DFT results

Formula	Space group	Case	Method	Remark	Result
NiPtSi₂Ti₂	R3m, rhombohedral	+2.4% [112̄0] uniaxial strain, lateral dimensions fixed	SCAN+rVV10	-	calculated smallest direct gap 1.383 eV
Br₃ClGe₄O₄Zn₂	P1, triclinic	at p = 8 GPa	r²SCAN+rVV10	-	calculated bandgap 2.2 eV
MnSe₅Ta	P2₁/m, monoclinic	-	BEEF-vdW	not the ground state	average DOS within approximately ±0.4 eV of the Fermi level 0.320 states/eV per atom; DOS spin polarization near EF 47.73 %; maximum site-projected spin moment 3.523 μB
GaHgVZn	I4/mmm, tetragonal	-	PET-OMat-S (machine-learned potential)	-	cell volume per atom 16 Å³ per atom
Ge₂LaPt₂	P4/nmm, tetragonal	-	DFT-PBEsol	-	cell volume per atom 19 Å³ per atom
LiPt₂	Fd3̄m, cubic	-	SevenNet-0 (machine-learned potential)	-	lowest optical phonon frequency at Γ (imaginary shown as negative) 44.11 cm^-1
S₅SeTeZn₇	R3m, rhombohedral	uniaxially strained by +1% along [0001]	hybrid DFT (HSE06)	-	calculated smallest direct gap 1.116 eV; elastic strain energy 0.740 meV per atom; uniaxial normal stress (compression negative) 1.111 GPa
Co₃Cu	P6̄m2, hexagonal	ε_biax = +0.8% in the (0001) plane	DFT-PBEsol	-	average DOS within approximately ±0.2 eV of the Fermi level 0.990 states/eV per atom; average Fermi velocity 2.743 10⁵ m/s; DOS spin polarization near EF -65.06 %; maximum site-projected spin moment 1.571 μB; elastic strain energy 1.842 meV per atom; average in-plane normal stress (+ tensile, − compressive) 3.557 GPa